First-principles data

| Formula | Space group | System | Method | Remark | Result |
|---|---|---|---|---|---|
| Br loss from MoO2Br2* to give MoO2Br* and Br* on the Si-terminated (110) facet of Mo3Si already carrying 14.8 H adatoms per nm² | - | cell cross-section 1.35 nm^2 | harmonic transition-state theory on r2SCAN+rVV10//rev-vdW-DF2 | the same calculation in rev-vdW-DF2 missed its lab check on clean surfaces' barriers; the barrier may be too high, as the path starts above the reactants' lowest state; the layer rearranges into a higher form than its reference, and a lower one may exist; may be too fast, as any rise to the separated fragments isn't counted | log10 of the reactive sticking probability at 300 °C, assuming no blocking by the layer 0.0 |
| zinc blende ZnS with Cd on 33.3% of the cation sites | - | stress-free, one quasi-random Zn32Cd16S48 cell | DFT (PBEsol) | not checked against measurements | a-axis lattice constant 5.508 Å |
| WSSe bilayer undergoing AbA BcB → AbA CaC interlayer sliding, layers S-W-Se (lower) and Se-W-S (upper) counted from the bottom | - | 4 GPa out-of-plane compression, bottom-to-top site notation, anions capitalized | rev-vdW-DF2 | the same calculation in r2SCAN+rVV10 missed its lab check; sensitive to the choice of valence shells | Frenkel–Kontorova width of a shear-type domain wall 2.68 nm |
| Rh(hfac)(CO)2* → Rh(hfac)(CO)* + CO* on Rh(111) at 23.5 B per nm² precoverage | - | 1.57 nm² cell, hfac: hexafluoroacetylacetonate | rev-vdW-DF2 | the layer has a lower arrangement that the search missed; the barrier may be too high, as the path starts above the reactants' lowest state; the surface itself rearranges; the search may have missed a lower arrangement of the layer | breaking Rh-C bond distance at the TS 2.56 Å; modulus of the imaginary harmonic frequency of the transition structure on a rigid slab 148 cm⁻¹; total net Bader charge of the adsorbed species in the TS geometry -2.21 e; zero-point energy contribution to the forward activation barrier -0.01 eV |
| bond cleavage in CH3OH* yielding CH2OH* and H* on the (211) facet of Ir after preadsorption of 1.6 C5H4Et per nm² | - | cell cross-section 1.82 nm^2 | RPBE//rev-vdW-DF2 | the barrier may be too high, as the path starts above the reactants' lowest state; any barrier to entering the layer is left out | transition-state energy referenced to the vapour-phase reactant 0.48 eV |
| amorphous Ga-Zn oxide (Ga:Zn = 1:2) | - | hydroxyl's O at an O vacancy holding two H (charge +2) | DFT (r2SCAN) | such values missed their lab check; a learned potential made the glass; some sites include a lasting rearrangement of the glass | average absolute ¹⁷O quadrupole coupling constant C_Q for 7 sites 5.46 MHz; lowest absolute value of C_Q(¹⁷O) across 7 sites 4.32 MHz; 7-site maximum of the magnitude of C_Q = eQV_zz/h for O-17 6.32 MHz; 1σ width of the distribution of oxygen-17 quadrupolar coupling (C_Q) magnitudes over 7 sites 0.77 MHz |
| Ru(cod)(CO)3 adsorbed on Ru(0001) precovered with 7.5 CO per nm² | - | 1.59 nm² cell, cod: 1,5-cyclooctadiene | rev-vdW-DF2 | a ligand is bound by another atom than usual | shortest adsorbate-surface Ru-Ru bond length 2.84 Å; d_min(C–Ru), adsorbate C to surface Ru 1.99 Å; d_min(O–Ru), adsorbate O to surface Ru 2.18 Å; largest Ru-C bond length inside the adsorbate 2.31 Å; d_max(C-C) within the adsorbate 1.54 Å; largest Ru-O bond length inside the adsorbate 2.35 Å |
| 4H-SiC | P63mc | Al on Si's site next to interstitial C, 4H polytype, charge +3, Cs symmetry, local vibrational mode: the 4th highest of 7 found about its light atoms, mostly of atoms other than the defect's C and Al, in a phonon gap | DFT (r2SCAN) | further local modes may be missing | kinetic energy fraction of the mode localized on the larger contributor of the 2 C neighbors at 1.87 Å from the defect Al 0.26; fraction of the mode's kinetic energy on a C atom 1.87 Å from the defect's Al atom (smaller fraction of 2 such atoms) 0.25; kinetic energy fraction of the mode localized on the larger contributor of the 2 Si neighbors at 2.48 Å from the defect Al 0.07; fraction of the mode's kinetic energy on a Si atom 2.48 Å from the defect's Al atom (smaller fraction of 2 such atoms) 0.07 |
| SiH2F2* on Si-terminated Mo5Si3(110) | - | - | rev-vdW-DF2 | this method missed its lab check on binding energies | G_ads (harmonic), 10 Pa, 200 °C 0.03 eV; G_ads (harmonic), 10 Pa, 300 °C 0.29 eV; G_ads (harmonic), 10 Pa, 400 °C 0.53 eV |
| N_O point defect close to the interface of amorphous SiO2 on amorphous InGaZnO4 | - | layer: amorphous InGaZnO4, distance from interface 1: 3.0 Å, bonded atoms: 1 Ga + 1 In + 2 Zn | TASK | one site in one model; a metastable level in HSE06; the glass itself may hold the carrier; includes a wider rearrangement of the stack; not converged with the cell's size; an unsure charge correction; the same calculation in HSE06 missed its lab check | trap energy ET − EV for the +5/+4 transition, with respect to the a-InGaZnO4 valence band 2.46 eV |
| AlN(0001), with three F for every four top Al atoms | - | C atom (bonded to 2 O and C) of intact adsorbed acetic acid, coverage 1.00 per nm² | HSE06 ΔSCF on r2SCAN+rVV10 geometries | its lab check passed, but had no case like this; the slab has an unscreened polarization field; the slab's own field lowers the top's lines by roughly 0.55 eV against the substrate's; a bond of the surface opens; less sure, as electrons probably drifted into a level that the hole pulls down | C 1s binding energy (referenced to the vacuum level of the adsorbate-free surface, calibrated to one measured line) 297.09 eV |
| single bromine atom on a pristine suspended single-layer 1H-MoS2 membrane | - | - | r2SCAN+rVV10 | r2SCAN+rVV10 missed the one such barrier measured; bonds of the sheet break open; new bonds form within the sheet; the top may be in a higher spin state; the atom probably desorbs more easily than it passes | activation barrier for migration from the landing site through the 2D layer 8.80 eV |
| an extra C atom in amorphous Ti35Al15N50 | - | in one cell, at the most stable site, with nearby atoms Al 1.91, Ti 2.04, Ti 2.07, Ti 2.14, Ti 2.32 Å away, without zero-point energy | RPBE on rescaled r2SCAN geometries | not checked against measurements; a site's energy may be too low, if the glass itself settled; a most stable site has a host atom moved to another place, and a lower one may have been missed; a learned potential made the glass | lowest-energy-site solution energy per atom vs. diamond -0.25 eV |
| conversion of adsorbed Al(CH3)3Cl and adsorbed NiCl into adsorbed Al(CH3)2Cl and adsorbed Ni(CH3)Cl on Al-terminated Ni2Al3(10-11) | - | - | harmonic transition-state theory on RPBE//rev-vdW-DF2 | the barrier may be far too high, as the path may not begin at the reactant's lowest pose; only an estimate, as no saddle converged | log10 of the forward reaction rate per site in s⁻¹ at unit coverages and 200 °C -11.6; log10 of the forward reaction rate per site in s⁻¹ at unit coverages and 300 °C -7.9; log10 of the forward reaction rate per site in s⁻¹ at unit coverages and 400 °C -5.3; log10 of the backward rate constant in site⁻¹ s⁻¹ at 300 °C and unit coverages -10.0 |
| bare Cu2O(111) | - | C atom (in CH3Al; bonded to 3 H and Al) of reacted AlMe3 (split into CH3Al (on O), CH3 (on O) and CH3CuO (with CuO from the slab, with no bond to the surface)), coverage 0.81 per nm² | HSE06 ΔSCF on r2SCAN+rVV10 geometries | its lab check passed, but had no case like this; another termination may be more stable; the surface is metastable, as it has a lower form; includes a rearrangement of the slab; other products may be lower | C 1s binding energy (referenced to the vacuum level of the adsorbate-free surface, calibrated to one measured line) 288.87 eV |
| 2H-tungsten(IV) selenide | - | oxygen–tantalum complex (OSe–TaW), 2H polytype, at the measured lattice, charge -1, atom: O with 2 W at 2.07 Å and 1 Ta at 2.08 Å, part of the defect | r2SCAN ΔSCF | such values missed their lab check | O 1s core-level shift with respect to O_Se in the 0 charge state -0.56 eV; initial-state component of the O 1s XPS chemical shift, referenced to oxygen substituting for selenium in the 0 charge state -0.64 eV; O 1s XPS shift due to final-state effects (referenced to oxygen substituting for selenium in the 0 charge state) 0.08 eV |
| tantalum(III) nitride | Fm-3m, No. 225 | freestanding nanowire (growth direction [100], diameter 0.74 nm), 18 atoms per unit cell, composition Ta9N9 | RPBE on rescaled r2SCAN geometries | this method missed its lab check on elements' work functions | WF 3.42 eV |
| neutral complex [Sn(C2H4NO2)(OH)(H2O)] in water | - | distorted seesaw, singlet, ligand bound by 1 amine N and 1 carboxyl O; ligand, in any protonation state: glycinate | ωB97M-V/SMD//B3LYP-D4 with no outer waters | - | Sn partial atomic charge (IAO) 1.06 e; net IAO partial charge on the bound glycinate -0.52 e; partial charge on the hydroxide ligand from intrinsic atomic orbital analysis -0.62 e; intrinsic atomic orbital (IAO) charge of the aqua ligand 0.08 e; highest IAO charge on any H atom 0.420 e |
| oxygen vacancy near the a-Al2O3/a-SiO2 interface | - | 3.2 Å into the a-Al2O3 layer from interface 2, bonded to 3 Al, EF at EV(a-Al2O3), reference: O2 molecules | DFT (r2SCAN) | one site in one model; not checked against measurements | defect formation energy in charge state 0 6.55 eV |
| (0001)-oriented β-Si3N4 covered by NH2 and NH species at respective areal densities of 6.0 and 6.0 per nm² | - | etch step (*N)2(*NH)Si(OH) + H2O(g) + NH3(g) → (*N)2Si(OH)2···*NH2 + NH3(g) (H2O adding across the Si-N back bond (to *NH), with NH3 as the proton's relay), supercell cross-section 1.50 nm² | HSE06-D3(BJ)//r2SCAN+rVV10 | r2SCAN+rVV10 missed its lab check on barriers; a higher saddle may lie on the way; a lower path may exist; the saddle covers only a later part of the step; the saddle covers only part of the step | transition-state energy relative to the adsorbed products 1.01 eV |
| antipolar Pbca-Hf0.5Zr0.5O2 with 6.25% of the host cations replaced by potassium and 4.69% of the oxygen sites left vacant to compensate | - | cell and ions relaxed to zero stress, single Hf15Zr15K2O61 SQS cell | DFT (r2SCAN) | not checked against measurements; a more distorted form of the stress-free polar phase is lower | total energy relative to the ferroelectric orthorhombic phase (Pca21) -25.3 meV per formula unit |
| monoclinic gallia | - | carbon–vacancy complex (CO–VO), first O site 3-coordinate by Ga, mean 1.91 Å, second O site 4-coordinate by Ga, mean 2.01 Å, spin-only moments 1 μB (charge +1) and 0 μB (charge 0), charge +1 in a higher-lying local minimum | HISS | one charge is never the lowest (negative U); the host also self-traps holes; from an extrapolated curve; such barriers missed their lab check, and real ones can be far lower | classical barrier to hole trapping by the defect in charge state 0, from configuration-coordinate curves 0.84 eV |
| amorphous phase of In-Ga-Zn-O with 1:3:2 cation stoichiometry | - | In atom (bonded to 5 O; 2.54 Å from the defect) at interstitial H (charge +1; as a hydroxyl; nearest metals Ga at 2.4 Å, In at 2.5 Å, In at 2.5 Å, Zn at 2.7 Å and Ga at 2.9 Å) | DFT (r2SCAN) | not checked against measurements; a learned potential made the glass; without the cell's charged background, about 0.2 eV higher per unit of positive charge; with the core hole its sign may differ | initial-state In 1s core-level shift (CLS) from the mean In binding energy in the defect-free film 0.58 eV; ΔEB(In 1s, initial state) with respect to the same site in the defect-free cell 0.36 eV |
| magnesium difluoride | P42/mnm, No. 136 | rutile-type, pulled along [100] with all other stress components at zero | DFT (r2SCAN) | not checked against measurements | engineering tensile strain at peak stress 27.5 % |
| pristine (100) facet of Cu | - | ordered monolayer of the thiol C11H22S (R-SH → RS* + ½ H2, R = undec-10-enyl), packing density 3.94 molecules/nm², 1 per supercell | BEEF-vdW on rev-vdW-DF2 geometries | not checked against measurements; without the metal adatoms that real thiolates bind | reaction energy per molecule relative to the uncoated surface and gas-phase molecules (negative = favorable) -1.71 eV |
| zinc-blende Si0.5Ge0.5 | F-43m, No. 216 | platinum on the silicon site (PtSi), ordered alloy, q = +1, S = 1/2, approximately C_3v symmetry | r2SCAN on HSE06 geometries | sensitive to the k-mesh | total net spin on germanium atoms 0.51 electrons; total net spin on platinum atoms 0.21 electrons; total net spin on silicon atoms 0.28 electrons |
| wurtzite zinc monoxide | - | nitrogen–sulfur complex (NO–SO), lowest-energy structure taken separately for each charge | DD-r2SCAN | not checked against measurements | min eig(Pij), elastic dipole tensor, q = +1, EF − E_VBM = 0 (positive for expansion) 5.7 eV; second-largest principal value of the elastic dipole tensor Pij at q = +1 with the Fermi level at the valence band edge (positive sign for expansion) 18.0 eV; largest principal value of the elastic dipole tensor in charge state +1 with the Fermi level at the VBM (positive for lattice expansion) 19.1 eV |
| second transition state for cleavage of the Si–O bond in the SiO2 cluster model Si(OH)F2-OSiH3 by OH⁻ in water | - | no further explicit waters, etchant at 1 mol/L, associative path; at this point: Si-O breaks | B3LYP-D4/C-PCM | - | Si(central)–O(leaving) bond length 2.563 Å; imaginary frequency (absolute value) 138 cm⁻¹ |
| a free-standing (0001) film of 7 cation layers cut from wurtzite (P63mc) ZnO | - | 2×2 cell, with 2 × (OH⁻ added on the positive face and H⁺ added on the negative face), doped with 1 Ga for Zn and 1 N for O per 36 Å² cell, dopants in the outermost cation layer at the polarization's negative face | PBEsol on r2SCAN+rVV10 geometries | the same calculation in r2SCAN+rVV10 missed its lab check | ΔE_seg(Ga) relative to the middle of the film, < 0 if favorable -1.151 eV per Ga |
| Si dangling bond (backed by two C and one N) with an added Br near the nitrided SiO2/4H-SiC(11-20) interface | - | depth 0.7 Å in 4H-SiC, interface 2 | hybrid DFT (HSE06) | one site in one model | M_tot (spin) for charge state 0 0.00 μB; d_min of the Br atom (bond to Si, q = 0) 2.162 Å; IAO charge on the bromine atom (q = 0) -0.15 e |
| Al_i in amorphous Hf2Si2O5N2 | - | EF = E_CBM − Eg/2 | r2SCAN+rVV10 on r2SCAN geometries | not checked against measurements; a learned potential made the glass | preferred charge state 3 e |
| elementary step CH2N* → HCN* + H* on the Al-terminated (001) surface of θ-phase CuAl2 at a preadsorbed N coverage of 8.2 nm⁻² | - | cell cross-section 1.46 nm^2 | RPBE//rev-vdW-DF2 | not checked against measurements; the surface itself rearranges; the layer rearranges into a higher form than its reference, and a lower one may exist; the layer rearranges into a lower form than its reference; the layer has a lower arrangement that the search missed; the search may have missed a lower arrangement of the layer; may include a further rebuilding of the surface | reaction energy at infinite separation of the adsorbed species 0.74 eV |